First-principles data

Q: What does DFT-PBEsol give for Th₄CoPd₁₄In (C2/m)?
A: The energy of formation is -0.78 eV/atom.

Task: estimate the r2SCAN+U+rVV10 result for Fe₃SbO₆ (P3̄).
Answer: bulk modulus 33 GPa